ThMnAs2 (01-11) surface (P-3m1) | r2SCAN meta-GGA | work function φ: 3.85 eV